DFT results

CuGa2Hf [Cmcm] (at 4 GPa) was studied in PBEsol, where its calculated band gap equals 0.00 eV. Within PBEsol, As3GaIn5Sb3 [Pmm2] (+2.4% axial strain in the [100] direction) is found to have a volume of 30.7 Å³ per atom.